Calculated properties

1. C15 TiCo2 (Fd-3m), Mo substituting for Co, 1 in 16: LDA (remark: doubtful: it includes the strain energy of another functional's geometry) substitution energy 0.85 eV
2. Cu2CdSiS2Se2 (#5), Ga dopant on a Cd site, substitution level 1/4: r²SCAN+D3(BJ)-ATM substitution energy 1.08 eV
3. Mg3Ag2Al7 (R-3m), Ge substituting for Al (7-fold site), 1 in 28: SevenNet-0 (machine-learned potential) substitution energy 0.22 eV
4. alpha-La2W2O9, As dopant on a W site (5-fold site), substitution level 1/4: r²SCAN+rVV10 (remark: doubtful: it includes the strain energy of another functional's geometry) substitution energy 5.36 eV
5. Ca3SnF2 (#63), Ag dopant on a Ca site (4-fold site), substitution level 1/12: PBEsol+D3 (remark: doubtful: it includes the strain energy of another functional's geometry) substitution energy 2.76 eV
6. Fe3Co4Al (P4/mmm), Zn substituting for Co, 1 in 16: GGA-PBEsol substitution energy 0.73 eV
7. TaPtSe2Te2 (#164), Bi dopant on a Se site, substitution level 1/8: MACE-MPA-0 (machine-learned potential) (remark: doubtful: it includes the strain energy of another functional's geometry) substitution energy 0.33 eV
8. La2AgBi (#123), Cd dopant on an Ag site, substitution level 1/8: OFR2 (remark: doubtful: it includes the strain energy of another functional's geometry) substitution energy -0.21 eV